* Fe17O18 (space group P-1): r2SCAN+U with independent particles and r2SCAN+U's gap high-frequency dielectric constant ε∞ in the independent-particle approximation 5.42, abs. coeff. (589 nm) 0.42 per μm, theoretical maximum solar cell efficiency for a film 30 nm thick 5.3 %